First-principles data

| Formula | Symmetry | Case | Method | EA [eV] |
|---|---|---|---|---|
| (010) y-yttrium pyrosilicate surface | - | top layer half a layer of Y, then 2 O, from the bulk band edges | HSE06 | -0.8 |
| (010) CuMnP2O8 surface | #11 | top layer O, then O, CuMnP2O4 and 2 O, from the bulk band edges | r2SCAN | 7.2 |
| Ga3AlN4 | P-43m | (110) surface, ending in Ga2N2 over GaAlN2, from the bulk band edges | HSE06 | 3.1 |
| (010) mullite-type Mn2LaO5 surface | - | top layer 2 O, then La, from the bulk band edges | r2SCAN+U | 4.9 |
| (101) GaAgSeS surface | #24 | top layer Ag, then S, from the bulk band edges | HSE06 | 4.2 |
| wittichenite (Cu3BiS3) | - | (010) face, top layer CuS, then Cu, from the bulk band edges | HSE06 | 4.2 |
| (110) Al2BeSiN4 surface | #121 | top layer BeSiN2, then Al2N2, from the bulk band edges | r2SCAN | 3.2 |
| (101) ordered GeSe0.5S0.5 surface | #11 | top layer Ge, then Ge, from the bulk band edges | HSE06 | 3.6 |